Formula & Space group & Functional & Result \\
\hline
Bi4Ni6O19 & I23 & a learned potential, on a structure that the potential relaxed and DFT didn't & volume after relaxation with a machine-learning interatomic potential instead of DFT 10.54 A^3/atom; MLIP formation energy (MLIP-relaxed structure, no DFT relaxation) -0.885 eV per atom; ML-potential decomposition energy (negative if stable, structure relaxed by the potential and not by DFT) 67 meV atom⁻¹ \\
RbBa3Te3Br & P4/mmm & r2SCAN+rVV10 & shear modulus 15 GPa; modulus of elasticity 38 GPa \\
triclinic Na$_{2}$Ba$_{4}$O$_{5}$ & P-1 & r2SCAN+rVV10 & bulk modulus B$_{0}$ 67 GPa \\
monoclinic GdBi$_{17}$Sb$_{6}$Se$_{36}$ & Pm & r2SCAN+rVV10 & bulk modulus B$_{0}$ 31 GPa \\
orthorhombic Ti$_{4}$Al$_{2}$Bi & Fmmm & DFT-r2SCAN & formation energy from the elements -0.21 eV per atom \\
(0 0 1)-oriented monoclinic GeSb$_{7}$ surface & Pm & RPBE & RPBE-calculated hydrogen adsorption energy ΔE_H* -0.27 eV; RPBE adsorption energy of OH -0.27 eV; energy of adsorption of H minus that of OH using the Hammer–Hansen–Nørskov revised PBE (RPBE) functional 0.00 eV \\
trigonal Na$_{2}$HfTeO$_{6}$ & P-31c & DFT-r2SCAN & bulk modulus B$_{0}$ 82 GPa \\
monoclinic Ti$_{3}$VO$_{6}$ & Cc & DFT-r2SCAN & bulk modulus B$_{0}$ 200 GPa \\
ZnBe2Se3 & Imm2 & r2SCAN+rVV10 & formation energy from the elements -0.89 eV per atom \\
(3 3 2)-oriented orthorhombic Zn$_{2}$Ga$_{7}$As$_{9}$ surface & Imm2 & DFT-r2SCAN & specific surface energy 0.71 J/m2 \\
monoclinic LiMg$_{16}$Zn$_{15}$Te$_{31}$F & Cm & HSEsol & calculated band gap 2.47 eV \\
tetragonal Be$_{3}$Zr$_{2}$O$_{7}$ & P-42$_{1}$m & DFT-r2SCAN & volume 9.2 A^3/atom \\
orthorhombic Hf$_{7}$Rh$_{2}$B$_{11}$ & Cmcm & DFT-r2SCAN & calculated density 11.79 g cm⁻³; E$_{compound}$ − E$_{competing}$ phases 24 meV atom⁻¹; cohesive energy (E$_{coh}$) 7.20 eV per atom; DOS(E$_{F}$) 0.21 per eV per atom \\
tetragonal Ta$_{4}$Ni$_{17}$Te$_{4}$ & P4mm & DFT-r2SCAN & net magnetic moment μ 0.00 μ_B/atom \\
monoclinic Cs$_{2}$MgSiS$_{4}$ & P2/c & DFT-HSE06 & net magnetic moment μ 0.00 μ_B/atom \\
triclinic Cu$_{3}$O$_{2}$(O$_{2}$) & P-1 & r2SCAN+U+rVV10 & bulk modulus B$_{0}$ 128 GPa \\